Simulation summary

Formula & System & Method & Remark & Result \\
\hline
hydroxylated monoclinic ZrO2(-111), with 4.5 bridging OH per nm² & surface Zr atom (bonded to 6 O and H; 1.8 Å below the adsorbate-free surface's top heavy atom) beside intact adsorbed SiH2(NEt2)2, coverage 0.75 per nm² & r²SCAN on r²SCAN+rVV10 geometries & a bond of the surface opens & ground-state Bader charge of Zr 2.60 e; Bader charge of Zr with the core hole (hole charge included) 2.63 e \\
one Zr atom on free-standing monolayer GaSe with one Se vacancy in the upper face & where it lands from above & r²SCAN+rVV10 & - & net atomic charge of Zr from Bader analysis 1.31 e; Hirshfeld atomic spin moment, Zr 0.00 Bohr magnetons; total spin moment of the cell 0.0 Bohr magnetons; shortest Zr-Ga distance 2.62 angstrom; shortest Zr-Se distance 2.77 angstrom \\
wurtzite ZnO(10$\bar{1}$0) fluorinated to 11.9 F/nm² & Zr atom (in Cl3Zr; bonded to 3 Cl, and to 2 F and O of the surface) of reacted ZrCl4 (split into Cl3F2Zr (with F2 from the slab, on O and Zn) and Cl (on Zn)), 0.75 nm⁻² coverage & r²SCAN on r²SCAN+rVV10 geometries & the surface is metastable, as it has a lower form; other products may be lower; less sure, as electrons probably drifted into a level that the hole pulls down & Bader charge of Zr with the core hole (hole charge included) 2.57 e; core-hole-induced increase in the adsorbate's Bader electron count (overestimates CT) 0.53 \\